NbCoGa2 [P4/mmm] | r2SCAN+rVV10 | energy of formation -0.3 eV/atom
tetragonal AgCu$_5$ [No. 123], -0.75% [110] uniaxial strain | PBEsol (remark: doubtful: the k-mesh, or the interpolation on it, may be too coarse) | energy relative to the unstrained cell 0.160 meV/atom | uniaxial stress, positive in tension -0.166 GPa
orthorhombic BaSi$_6$N$_8$O [No. 44], external pressure of 6 GPa | HSE06+BSE | binding energy of the lowest direct exciton 0.603 eV | refractive index at 589 nm with excitons 2.102
trigonal Cd$_2$OTe [No. 156], external pressure of 1 GPa | BLYP | density of states within about 0.2 eV of the Fermi level 0.264 states/eV per atom | mean Fermi velocity 3.479 10⁵ m/s